| Compound | Space group | System | Theory | Remark | Result |
|---|---|---|---|---|---|
| Sc6Se2S3 | C2/m | (010)-oriented surface, 16.4 Å thick film | PBEsol | - | work function Φ 3.41 eV |
| LiAlSe2 | I-42d | - | revTPSS | - | harmonic average of the effective mass of holes over crystal directions 0.579 m₀ |
| VRhSb | F-43m | (110)-oriented surface, 4.2 Å thick film | HSE06 | - | calculated bandgap energy 0.00 eV |
| MgCd3Hf4Pt6 | Pm | - | PET-MAD-S 1.6 (machine-learned potential) | - | volume 19.0 Å3/atom |
| LaGa2SiGe | P3m1 | - | r2SCAN | - | volume 22.3 Å3/atom |
| Pd5Ag2 | C2/c | (110)-oriented surface, 9.0 Å thick film | r2SCAN | - | surface energy 1.55 J m⁻² |
| Au5Cu4Ga2 | C2/m | (100)-oriented surface, 8.6 Å thick film | PBEsol | - | work function Φ 4.68 eV |
| Cs4CrTe4 | I-42m | - | PBEsol | - | bulk modulus B 13 GPa |
| TiSn3SAsSe6 | Pm | pair in the middle configuration | r2SCAN+D3(BJ) | doubtful: it includes the strain energy of another functional's geometry | energy of the pair relative to the two isolated defects -0.474 eV |
| Hf3Se2 | I4/mmm | sheet, 2 layers | optB86b-vdW | - | calculated bandgap energy 0.00 eV |
| NpIr2Si2 | P4/nmm | - | PET-OMat-S (machine-learned potential) | not the ground state | E_form -0.76 eV atom⁻¹ |
| WMo4S4Se6 | - | Sb incorporated on the Se sublattice (site 1 of 6) in a sheet, 1 of 12 replaced | r2SCAN | doubtful | net magnetic moment of the simulation cell (spin only) 1 Bohr magnetons |
| Y5Cu4Al | P4/mmm | (110)-oriented surface, 7.3 Å thick film | PET-OMat-S (machine-learned potential) | - | surface energy 0.97 J m⁻² |
| YScNi2Zn | Imm2 | (100)-oriented surface, 10.3 Å thick film | PBEsol | - | D(E) averaged from about 0.2 eV below to about 0.2 eV above EF 0.689 states/eV per atom |
| Hf2TiGa2 | P4/mbm | (100)-oriented surface, 10.4 Å thick film | r2SCAN+D3(BJ)-ATM | - | net magnetic moment μ 0.47 μ_B/atom |
| Fe3Ni | P2/m | Co substituting for Fe (8-fold site), 8.33% Co | PBEsol | - | D(E) averaged from about 0.4 eV below to about 0.4 eV above EF 1.015 states/eV per atom; spin polarization around the Fermi energy -34.18 %; net magnetic moment of the simulation cell (spin only) 32.1 Bohr magnetons; maximum site-projected spin moment 2.551 Bohr magnetons |
| SnSb2Te4 | R-3m | Ga incorporated on the Sb sublattice, 1 of 8 replaced | HSE06 | - | calculated E_LUMO − E_HOMO 0.248 eV |
| CdHg3SeTe3 | Amm2 | neutral missing Se atom, periodic cell with 32 atoms | r2SCAN | - | average outward breathing displacement of the defect's nearest neighbours -0.005 angstrom; greatest distance moved by any host atom 0.850 angstrom |
| W3MoS2Se6 | P-6m2 | neutral S interstitial, periodic cell with 36 atoms | TPSSh | - | calculated maximum bandgap in the neighbourhood of the Fermi energy 0.898 eV; calculated E_LUMO − E_HOMO 0.898 eV |
| ScPtGa | Pnma | Ti incorporated on the Sc sublattice, 1 of 8 replaced | HSE06 | - | substitution energy E_sub 0.92 eV |
| Sr2NiO3Cl | - | film, in (100) orientation,, roughly 8 Å in thickness, outermost Ni sites occupied by V | HSE06 | - | net magnetic moment μ 0.21 μ_B/atom |
| ScMnPb | P4/nmm | - | optB88-vdW | - | net magnetic moment μ 1.20 μ_B/atom |
| TaFeGe | P63mc | (11-20)-oriented surface, 4.1 Å thick film | r2SCAN | - | net magnetic moment μ 0.81 μ_B/atom |
| ScPtAgZn | F-43m | (110)-oriented surface, 6.8 Å thick film | r2SCAN | - | D(E) averaged from about 0.2 eV below to about 0.2 eV above EF 0.582 states/eV per atom |
| Pd3PtSn8 | Pm-3m | - | PET-MAD-S 1.6 (machine-learned potential) | - | E_form -0.37 eV atom⁻¹ |
| CaAgZn4 | F-43m | - | HSE12s+SOC | - | D(E) averaged from about 0.4 eV below to about 0.4 eV above EF 0.347 states/eV per atom |
| Cu6AlAg | Cmmm | - | PET-OMAD-S (machine-learned potential) | doubtful | Cu3Al–Cu3Ag mixing energy (Immm endmembers as reference) 9.650 meV per atom |
| AuCu3 | P63/mmc | Li substituting for Cu, 1 in 18 | r2SCAN | - | substitution energy E_sub -0.62 eV |
| KLi2SbSe4 | I-42m | - | r2SCAN | - | lattice parameter along the a axis 7.053 angstrom; length of lattice vector c 8.840 angstrom |
| L10 NiPt | P4/mmm | Zn substituting for Pt, 1 in 16 | PBEsol | - | lattice parameter along the a axis 2.675 angstrom; length of lattice vector c 3.567 angstrom; mean dopant–neighbour distance over the 12 closest atoms 2.605 angstrom; ΔV/V (per-atom volumes) -0.582 % |
| vacancy-ordered double perovskite Cs2TeBr6 | - | (111)-oriented surface, 12.6 Å thick film | PBEsol | - | ionization potential 5.95 eV |
| In3Sn | P4/mmm | neutral B interstitial, periodic cell with 32 atoms | HSE06 | - | D(E) averaged from about 0.4 eV below to about 0.4 eV above EF 0.414 states/eV per atom |